When adsorbed HCp on the (100) surface of HfN terminated by both hafnium and nitrogen is calculated with rev-vdW-DF2 (remark: the program warned about an electronic state), the adsorption-induced change in zero-point energy is -0.03 eV, the Bader net charge Q_ads is -1.19 e, the Δφ on adsorption at 1.03 nm² per adsorbate is 0.30 eV and the highest harmonic vibrational frequency of the adsorbate is 3065 1/cm.

When atomic I adsorbed on Ni/Si-terminated NiSi(010) (axes b < a < c) is calculated with rev-vdW-DF2, the adsorption-induced change in zero-point energy is 0.01 eV, the Bader net charge Q_ads is -0.31 e, the Δφ on adsorption at 1.16 nm² per adsorbate is -0.13 eV and the highest harmonic vibrational frequency of the adsorbate is 98 1/cm.

We ran rev-vdW-DF2 on ScCp2Cl adsorbed on Al/Sc-terminated Al3Sc(111) and found that its adsorption-induced change in zero-point energy is 0.01 eV, its Bader net charge Q_ads is -0.22 e, its Δφ on adsorption at 2.03 nm² per adsorbate is -0.32 eV and its highest harmonic vibrational frequency of the adsorbate is 3153 1/cm.

When Al(CH3)Cl2 adsorbed on Al-terminated Al3Ta(110) is calculated with rev-vdW-DF2, the adsorption-induced change in zero-point energy is 0 eV, the Bader net charge Q_ads is -0.89 e, the Δφ on adsorption at 1.4 nm² per adsorbate is 0.34 eV and the highest harmonic vibrational frequency of the adsorbate is 2998 1/cm.

We ran rev-vdW-DF2 on Si2H6 adsorbed on Si-terminated C49-TiSi2(021) (axes a < c < b) and found that its adsorption-induced change in zero-point energy is 0.02 eV, its Bader net charge Q_ads is -0.10 e, its Δφ on adsorption at 1.36 nm² per adsorbate is -0.20 eV and its highest harmonic vibrational frequency of the adsorbate is 2158 1/cm.

When BH2Cl adsorbed on Ru(0001) is calculated with rev-vdW-DF2, the adsorption-induced change in zero-point energy is 0 eV, the Bader net charge Q_ads is -0.34 e, the Δφ on adsorption at 1.02 nm² per adsorbate is -0.23 eV and the highest harmonic vibrational frequency of the adsorbate is 1716 1/cm.

We ran rev-vdW-DF2 on surface-bound WOCl₄ on silicon-terminated tetragonal WSi₂(112) (remark: some starts fell apart, so it may be short-lived) and found that its adsorption-induced change in zero-point energy is 0.01 eV, its Bader net charge Q_ads is -1.52 e, its Δφ on adsorption at 1.24 nm² per adsorbate is 0.92 eV and its highest harmonic vibrational frequency of the adsorbate is 687 1/cm.

When NH3 adsorbed on Ir(211) is calculated with rev-vdW-DF2, the adsorption-induced change in zero-point energy is 0.12 eV, the Bader net charge Q_ads is 0.22 e, the Δφ on adsorption at 1.09 nm² per adsorbate is -0.96 eV and the highest harmonic vibrational frequency of the adsorbate is 3446 1/cm.

When Ru(Me-amd)2(CO)2 adsorbed on Ru/Si-terminated CsCl-type RuSi(110) (Me-amd: N,N'-dimethylacetamidinate) is calculated with rev-vdW-DF2, the adsorption-induced change in zero-point energy is -0.07 eV, the Bader net charge Q_ads is 0.18 e, the Δφ on adsorption at 1.7 nm² per adsorbate is -0.42 eV and the highest harmonic vibrational frequency of the adsorbate is 3049 1/cm.

When AlH(CH3)F adsorbed on Al-terminated RuAl(100) is calculated with rev-vdW-DF2, the adsorption-induced change in zero-point energy is 0.06 eV, the Bader net charge Q_ads is -0.42 e, the Δφ on adsorption at 1.07 nm² per adsorbate is 0.33 eV and the highest harmonic vibrational frequency of the adsorbate is 2999 1/cm.

We ran rev-vdW-DF2 on Co(iPr-amd)2 adsorbed on Co/Si-terminated CoSi2(110) (iPr-amd: N,N'-diisopropylacetamidinate) and found that its adsorption-induced change in zero-point energy is 0.04 eV, its Bader net charge Q_ads is -0.37 e, its Δφ on adsorption at 1.62 nm² per adsorbate is -1.29 eV and its highest harmonic vibrational frequency of the adsorbate is 3044 1/cm.

When AlH₂I(ads) on Al₃Ti(110) with Al termination is calculated with rev-vdW-DF2, the adsorption-induced change in zero-point energy is 0.05 eV, the Bader net charge Q_ads is -1.22 e, the Δφ on adsorption at 1.4 nm² per adsorbate is 0.24 eV and the highest harmonic vibrational frequency of the adsorbate is 1269 1/cm.

We ran rev-vdW-DF2 on ZrBr3 adsorbed on Si-terminated ZrSi2(021) (axes c < a < b) and found that its adsorption-induced change in zero-point energy is 0.02 eV, its Bader net charge Q_ads is -0.13 e, its Δφ on adsorption at 0.92 nm² per adsorbate is 0.12 eV and its highest harmonic vibrational frequency of the adsorbate is 246 1/cm.

We ran rev-vdW-DF2 on surface-bound MoO₂Cl₂ on silicon-terminated tetragonal MoSi₂(112) (remark: some starts fell apart, so it may be short-lived) and found that its adsorption-induced change in zero-point energy is 0.02 eV, its Bader net charge Q_ads is -2.06 e, its Δφ on adsorption at 1.24 nm² per adsorbate is 0.63 eV and its highest harmonic vibrational frequency of the adsorbate is 650 1/cm.

When WCl₆ on the (110) surface of tungsten is calculated with rev-vdW-DF2 (remark: some starts fell apart, so it may be short-lived), the adsorption-induced change in zero-point energy is 0 eV, the Bader net charge Q_ads is -1.23 e, the Δφ on adsorption at 1.14 nm² per adsorbate is 0.44 eV and the highest harmonic vibrational frequency of the adsorbate is 373 1/cm.

We ran rev-vdW-DF2 on CH3CHCO adsorbed on Co(0001) and found that its adsorption-induced change in zero-point energy is 0 eV, its Bader net charge Q_ads is -0.68 e, its Δφ on adsorption at 0.85 nm² per adsorbate is -0.33 eV and its highest harmonic vibrational frequency of the adsorbate is 3023 1/cm.

When Mo(PhEt)2 adsorbed on Mo(111) (PhEt: ethylbenzene) is calculated with rev-vdW-DF2 (remark: some starts fell apart, so it may be short-lived), the adsorption-induced change in zero-point energy is -0.21 eV, the Bader net charge Q_ads is -0.72 e, the Δφ on adsorption at 1.55 nm² per adsorbate is -0.57 eV and the highest harmonic vibrational frequency of the adsorbate is 3119 1/cm.

When HMe-amd adsorbed on Co/Si-terminated CoSi(100) (HMe-amd: N,N'-dimethylacetamidine) is calculated with rev-vdW-DF2, the adsorption-induced change in zero-point energy is 0.06 eV, the Bader net charge Q_ads is -0.61 e, the Δφ on adsorption at 1.17 nm² per adsorbate is -1.02 eV and the highest harmonic vibrational frequency of the adsorbate is 3334 1/cm.

When AlHI₂ adspecies on the Al termination of CuAl₂(001) (theta phase) is calculated with rev-vdW-DF2, the adsorption-induced change in zero-point energy is 0.04 eV, the Bader net charge Q_ads is -1.18 e, the Δφ on adsorption at 1.46 nm² per adsorbate is 0.20 eV and the highest harmonic vibrational frequency of the adsorbate is 1303 1/cm.

We ran rev-vdW-DF2 on CH₃F on the Si-terminated IrSi(011) surface (axes b < a < c) and found that its adsorption-induced change in zero-point energy is 0.03 eV, its Bader net charge Q_ads is -0.03 e, its Δφ on adsorption at 1.57 nm² per adsorbate is -0.42 eV and its highest harmonic vibrational frequency of the adsorbate is 3086 1/cm.

When (CH₃)₂NNH₂/β-Mo₂N(001) (mixed Mo/N termination) is calculated with rev-vdW-DF2, the adsorption-induced change in zero-point energy is 0.07 eV, the Bader net charge Q_ads is 0.04 e, the Δφ on adsorption at 1.08 nm² per adsorbate is -1.18 eV and the highest harmonic vibrational frequency of the adsorbate is 3353 1/cm.

When SiCl₄ adsorbed on the Si/Ti-terminated Ti₅Si₃(0001) surface is calculated with rev-vdW-DF2 (remark: the program warned about an electronic state; some starts fell apart, so it may be short-lived), the adsorption-induced change in zero-point energy is -0.01 eV, the Bader net charge Q_ads is -1.26 e, the Δφ on adsorption at 1.44 nm² per adsorbate is 0.43 eV and the highest harmonic vibrational frequency of the adsorbate is 491 1/cm.

When CH₃CHNCH₃ adsorbed at the Si-terminated (011) face of MnP-structured RhSi, with axes b < a < c is calculated with rev-vdW-DF2, the adsorption-induced change in zero-point energy is 0.05 eV, the Bader net charge Q_ads is -0.13 e, the Δφ on adsorption at 1.58 nm² per adsorbate is -0.94 eV and the highest harmonic vibrational frequency of the adsorbate is 3041 1/cm.

When Al(CH₃CH(CH₂)CH₃)2(acac) on Al/Co-terminated CoAl(110) (acac: acetylacetonate) is calculated with rev-vdW-DF2, the adsorption-induced change in zero-point energy is -0.06 eV, the Bader net charge Q_ads is -1.44 e, the Δφ on adsorption at 1.6 nm² per adsorbate is -0.59 eV and the highest harmonic vibrational frequency of the adsorbate is 3023 1/cm.